DFT results

1. rutile-type GeO2(110)/Ag(001) interface: r2SCAN+rVV10 interface distance d_int 2.01 angstrom
2. cubic SnTe(110)/trigonal BaSb2O6(10-11) junction: r2SCAN+rVV10 work of separation per unit area 0.46 J/m2, minimum interfacial distance 2.08 angstrom, interface dipole potential step ΔV -0.25 eV
3. WB2/GaAs(001) Schottky junction: r2SCAN with HSE06 band edges (remark: this method failed its lab check) n-SBH 0.48 eV, p-SBH 0.75 eV
4. cubic ZnGa2O4(100)/orthorhombic SrHfO3(010) interface: r2SCAN+rVV10 with HSE06 band edges valence band offset of ZnGa2O4 with respect to SrHfO3 -1.23 eV, conduction band offset of ZnGa2O4 with respect to SrHfO3 -2.55 eV
5. B-terminated Ta2B(001)/Ta(110) interface: r2SCAN+rVV10 interface separation energy 5.44 J/m2, adhesion work (no more than twice the surface energy of the metal) 5.44 J/m2, equilibrium contact angle 26 deg, interface distance d_int 1.53 angstrom
6. tetragonal AgInS2(110)/tetragonal CdSiAs2(110) interface, fit 3: DFT-HSE06 (remark: this method missed its lab check) valence band offset of AgInS2 with respect to CdSiAs2 -0.81 eV, conduction band offset of AgInS2 with respect to CdSiAs2 -0.81 eV
7. Ba0.5Ca0.5Hf0.25Ti0.75O3/BaTiO3 on AgNbO3(001): a dielectric-dependent hybrid + spin-orbit coupling valence band offset of Ba0.5Ca0.5Hf0.25Ti0.75O3 with respect to BaTiO3 -0.433 eV, theoretical band gap of Ba0.5Ca0.5Hf0.25Ti0.75O3 3.625 eV, theoretical band gap of BaTiO3 3.197 eV
8. Nb(110) contact to single-layer WS2: r2SCAN+rVV10 with HSE06 band edges (remark: this method failed a lab check: a barrier's change between two contacts, against spectra) n-SBH 0.803 eV, p-SBH 1.263 eV
9. Ga0.9La0.1O1.29N0.14/4H-SiC insulator-semiconductor interface: DFT-r2SCAN (remark: a learned potential made the glass) gate insulator density ρ_ins 5.159 g/cc, optical permittivity of the dielectric 3.618
10. Er3Si5/N-terminated diamond(110) Schottky junction: DFT-r2SCAN interface energy 4.54 J/m2
11. Sn substituting for Ga at the Pd(001)/GaAs(001) interface, 1.56×10¹⁴ per cm²: DFT-r2SCAN (remark: a lone dopant may differ; an idealized interface; this method failed its lab check on Si and Ge) change in electron barrier height upon doping 0.01 eV
12. trigonal SrMg2Bi2(0001)/cubic HfO2(111) interface: r2SCAN+rVV10 with HSE06 band edges valence band offset of SrMg2Bi2 with respect to HfO2 4.88 eV, conduction band offset of SrMg2Bi2 with respect to HfO2 0.01 eV
13. L-Mg2NF(001)/orthorhombic PbZrO3(001) junction: r2SCAN+rVV10 work of separation per unit area 2.61 J/m2, minimum interfacial distance 1.97 angstrom, interface dipole potential step ΔV -0.63 eV
14. Hf2Cu on H-terminated diamond(110): DFT-r2SCAN interface energy 1.09 J/m2
15. P-4m2 AlInP2(100) [zincblende (110)] on P-4m2 Ga2AsP(112) [zincblende (110)], fit 4: r2SCAN+rVV10 (remark: not checked against measurements) valence band offset of AlInP2 with respect to Ga2AsP -0.38 eV, conduction band offset of AlInP2 with respect to Ga2AsP 0.04 eV
16. OsB2(110)/Au(111) interface: r2SCAN+rVV10 interface separation energy 2.49 J/m2, adhesion work (no more than twice the surface energy of the metal) 2.45 J/m2, equilibrium contact angle 0 deg, interface distance d_int 2.09 angstrom